DFT results

Calculations on the (100) face of Rb-Na-Bi compound RbNa2Bi (space group #59) (10.9 Å slab) with PBEsol yield an ionisation energy of 3.23 eV.
Calculations on Zr substituting for Ti in TiRuPtAl (space group P4mm) (1 in 8) with r2SCAN yield a substitutional energy of 0.41 eV.
Calculations on iodine incorporated on the bromine sublattice in NaBrF2 (space group #194) (1/8 substitution) with revTPSS (remark: doubtful: it includes the strain energy of another functional's geometry) yield a substitutional energy of -0.32 eV.
With MACE-MPA-0 (machine-learned potential), we obtain for the (010) face of Ta-Pt compound TaPt5 (space group #65) (11.8 Å slab) a surface formation energy of 1.53 J/m².
Calculations on the (100) surface of ZnGaSnSb3 (space group Imm2) (8.8 Å film) with HSE06 yield a computed bandgap of 0.00 eV.
With HSE06, we obtain for indium incorporated on the tin sublattice (site 5 of 5) in Sn5Ge11 (tin germanide) (space group #6) (1/10 substitution) (remark: doubtful: it includes the strain energy of another functional's geometry) a substitutional energy of 0.17 eV.
With vdW-DF3-opt1, we obtain for phosphorus incorporated on the boron sublattice in AlB2-type YB2 (space group #191) (1/16 substitution) (remark: doubtful: it includes the strain energy of another functional's geometry) a substitutional energy of -1.32 eV.
With LAK, we obtain for Ge substituting for Al (site 3 of 3) in ScAlN2 (space group C2/m) (1 in 8) (remark: doubtful: it includes the strain energy of another functional's geometry) a substitutional energy of 4.29 eV.
Calculations on a neutral Co-on-Mo antisite in MoCo5 (space group R-3c) (36-atom cell, Mo-rich) with r²SCAN+rVV10 (remark: doubtful: it includes the strain energy of another functional's geometry) yield a defect formation enthalpy ΔHf of -0.79 eV.
Calculations on the (010) face of GaAl4PAs4 (space group #8) (8.0 Å slab) with PBEsol yield a surface formation energy of 0.82 J/m².
With r2SCAN, we obtain for lithium incorporated on the zinc sublattice (site 3 of 5) in Ca-Zn-In compound Ca2Zn7In (space group #21) (1/21 substitution) a lattice parameter a of 6.065 Å, a unit-cell edge length b of 6.060 Å, a c of 10.68 Å, a mean distance between the dopant and its 4 nearest neighbours of 2.753 Å and a per-atom volume change ΔV/V0 of 0.841 %.
With TASK, we obtain for Rb6BiAsS8 (space group #215) a conduction-band effective mass of 1.90 m_e.
Calculations on a neutral missing nitrogen atom (site 2 of 5) in ZrTi3NbN5 (zirconium titanium niobium nitride) (space group #160) (40 atoms per supercell) with HSE06 yield a D(E) averaged from about 0.4 eV below to about 0.4 eV above EF of 0.325 states/eV per atom.
With r²SCAN+D3(BJ), we obtain for Ag4SnSb (silver tin antimonide) (space group #123) a computed bandgap of 0.00 eV.
Calculations on a (001) slab of DyTiGe (dysprosium titanium germanide) (~8 Å thick, outermost Dy replaced by Lu) with HSEsol yield a vacuum work function of 3.14 eV.
Calculations on Rb9BaCu2Sb4 (space group P1) (middle pair) with r2SCAN (remark: doubtful: the moment doesn't fit the electron count, so bands are partly filled on this k-mesh) yield a computed largest energy gap near the Fermi level of 0.805 eV and a computed energy of the lowest unoccupied state relative to the highest occupied state of 0.000 eV.